Simulation summary

β-Si3N4(0001) with 6.0 NH2 and 6.0 NH per nm², band of the antisymmetric N-H stretch of hydrogen-bonded NH2 bonded to Hf and Si (one mode per cell) at the reacting site after the step N-H* + Hf(OMe)4 → N-Hf(OMe)3* + MeOH, 1.5 nm² cell | r²SCAN+rVV10 (remark: not checked against measurements; the product may have lower forms) | infrared intensity (per cell, field normal to the surface): 17 km/mol
amorphous SiO2 with 4.1 OH per nm², band of the Si-O stretch of O bonded to Hf and Si (the higher in wavenumber of 2 such; one mode per cell) at the reacting site after the step O-H* + O-Hf(NEtMe)3* → (O)2Hf(NEtMe)2* + HNEtMe (earlier: Hf(NEtMe)4 binds at O-H and loses NEtMe as HNEtMe), 1.5 nm² cell | DFT-PBEsol (remark: not checked against measurements; one small patch, and a learned potential made the glass; the product may have lower forms; rough, from few k-points) | infrared intensity (per cell, summed over both in-plane directions): 77 km/mol
Si(110) covered with hydrogen except at the reacting site, band of the rock of PH2 bonded to Si (one mode per cell) at the reacting site after the step PH3(g) → PH2* + H* (at two bonded surface atoms (bare Si and bare Si)), simulation cell of 1.3 nm² | DFT-PBEsol (remark: not checked against measurements; the product may have lower forms) | infrared intensity (per cell, field normal to the surface): 0.0 km/mol
α-Al2O3(0001) (hydroxylated, bridging OH: 15.3 nm⁻²), band of the bend of CH bonded to two C (mixed with the C-C stretch of CH bonded to two C; bend of CH bonded to two C and Hf; the 3rd highest in wavenumber of 7 such; one mode per cell) at the reacting site after the step O-H* + Hf(MeCp)2Me(OMe) → O-Hf(MeCp)2(OMe)* + CH4, simulation cell of 1.4 nm² | r²SCAN+rVV10 (remark: not checked against measurements; the product may have lower forms) | infrared intensity (per cell, field normal to the surface): 1.3 km/mol